Computed values

r²SCAN+rVV10 run on β-phase ZrF₄(1̄11), ligand transfer F* + SiHCl(CH3)2 → Cl* + SiHF(CH3)2, which hands Cl to a top Zr atom (originally bonded to 6 F), simulation cell with a 1.80 nm² cross-section parallel to the surface finished: interatomic Cl-Zr distance in the activated complex (bond made by the reaction) = 2.56 Å, interatomic Si-F distance in the activated complex (bond made by the reaction) = 1.96 Å, interatomic Si-Cl distance in the activated complex (bond cleaved by the reaction) = 2.43 Å, interatomic F-Zr distance in the activated complex (bond cleaved by the reaction) = 2.06 Å, lower bound for the TS imaginary mode (magnitude) = 177 1/cm